Simulation summary

compound & case & method & Si-O Wiberg bond order (bond to the leaving group) & intrinsic atomic orbital charge on the central Si [e] & intrinsic atomic orbital charge on the leaving O [e] \\
\hline
fourth intermediate in the aqueous cleavage of the Si-O bond of SiF3-OSi(OH)3 (a cluster model of SiO2) by F⁻ & 4 further explicit waters, etchant at 1 mol/L, associative path; at this point: adduct & ωB97M-V/SMD//B3LYP-D4 & 0.36 & 1.98 & -0.85 \\
the fourth transition state in the aqueous cleavage of the Si-O bond of SiF3-OSiH3 (a cluster model of SiO2) by water & 2 further explicit waters, in pure water, associative path; at this point: Si-O breaks & ωB97M-V/SMD//B3LYP-D4 & 0.22 & 2.06 & -0.86 \\